{"compound": "pre-reaction complex of the gas-phase reaction HfI4 + SiF(OSiH3)3 → HfFI3 + SiI(OSiH3)3", "system": "singlet; second reactant: a molecular model of a fluoride; surface modeled: silica", "method": "ωB97X-D3(BJ)", "Si-I distance (bond that the reaction forms) [Å]": 3.72, "Si-I Mayer bond order (bond that the reaction forms)": 0.00}
{"compound": "abstraction reaction CuI(g) + SiH3(g) → Cu(g) + SiH3I(g)", "method": "ωB97X-D3(BJ)", "Si-I distance (new bond in the second product) [Å]": 2.42, "Si-I Mayer bond order (new bond in the second product)": 1.14, "Hirshfeld charge on the Si in the second product [e]": 0.28}
{"compound": "gaseous SiI⁻", "system": "triplet, anion of: iodosilylidyne radical", "method": "ωB97X-D3(BJ)", "Si-I distance [Å]": 2.600}
{"compound": "HfI4 + Si(CH3)(OSiH3)3 → Hf(CH3)I3 + SiI(OSiH3)3 transition state (gas phase)", "system": "singlet path; second reactant: a molecular model of a methyl; surface modeled: a low-k organosilicate", "method": "ωB97X-D3(BJ)", "remark": "another of the model's groups binds in the highest saddle, which may lie too low", "Si-I distance (forming bond) [Å]": 2.47, "Si-I Mayer bond order (forming bond)": 0.91}
{"compound": "transition state of the gas-phase reaction HfI4 + Si(OH)3(Si(OH)3) → Hf(Si(OH)3)I3 + SiI(OH)3", "system": "singlet path; second reactant: a molecular model of an oxygen vacancy, which is an Si-Si bond; surface modeled: silica", "method": "ωB97X-D3(BJ)", "remark": "another of the model's groups binds in the highest saddle, which may lie too low", "Si-I distance (forming bond) [Å]": 2.45, "Si-I Mayer bond order (forming bond)": 0.97}
{"compound": "transition state of the gas-phase ligand exchange MoO2I2 + SiH3N(CH3)2 → MoO2(N(CH3)2)I + SiH3I", "system": "on the singlet potential energy surface", "method": "ωB97X-D3(BJ)", "Si-I distance (forming bond) [Å]": 2.48, "Si-I Mayer bond order (forming bond)": 0.94}
{"compound": "HfI4 + SiH(OSiH3)3 → HfHI3 + SiI(OSiH3)3 transition state (gas phase)", "system": "singlet path; second reactant: a molecular model of a hydride; surface modeled: silica", "method": "ωB97X-D3(BJ)", "remark": "another of the model's groups binds in the highest saddle, which may lie too low", "Si-I distance (forming bond) [Å]": 2.69, "Si-I Mayer bond order (forming bond)": 0.65}
{"compound": "the product complex of the gas-phase ligand exchange MoO2I2 + Si2H6 → MoH(O)2I + SiH3SiH2I", "system": "singlet", "method": "ωB97X-D3(BJ)", "Si-I distance (bond that the reaction forms) [Å]": 2.48, "Si-I Mayer bond order (bond that the reaction forms)": 0.97}
{"compound": "the transition state of the gas-phase protolysis SiH2I2 + N2H4 → SiH2INHNH2 + HI", "system": "singlet path", "method": "ωB97X-D3(BJ)", "Si-I distance (breaking bond) [Å]": 3.80, "Si-I Mayer bond order (breaking bond)": 0.09, "H-N distance (breaking bond) [Å]": 1.14, "H-N Mayer bond order (breaking bond)": 0.62, "Si-N distance (forming bond) [Å]": 1.82, "Si-N Mayer bond order (forming bond)": 0.91}
{"compound": "reaction SiH2I2(g) + SiH4(g) → SiH3SiH2I(g) + HI(g)", "method": "ωB97X-D3(BJ)", "Si-I distance (reacting bond in the first reactant) [Å]": 2.41, "Si-I Mayer bond order (reacting bond in the first reactant)": 1.18, "Hirshfeld charge on the Si in the first reactant [e]": 0.24, "H-Si distance (reacting bond in the second reactant) [Å]": 1.48, "H-Si Mayer bond order (reacting bond in the second reactant)": 0.96}
{"compound": "pre-reactive complex for gas-phase ligand exchange between NbI5 and SiH3N(CH3)2 to give Nb(N(CH3)2)I4 and SiH3I", "system": "total electron spin 0", "method": "ωB97X-D3(BJ)", "Si-I distance (bond that the reaction forms) [Å]": 3.42, "Si-I Mayer bond order (bond that the reaction forms)": 0.08}
{"compound": "gaseous SiI(NMe2)3⁺", "system": "doublet, cation of: tris(dimethylamino)iodosilane", "method": "ωB97X-D3(BJ)", "Si-I distance [Å]": 2.387, "shortest Si-N distance (center to ligand) [Å]": 1.678, "longest Si-N distance (center to ligand) [Å]": 1.748, "smallest I-Si-N angle [degrees]": 111, "largest I-Si-N angle [degrees]": 116, "smallest N-Si-N angle [degrees]": 96}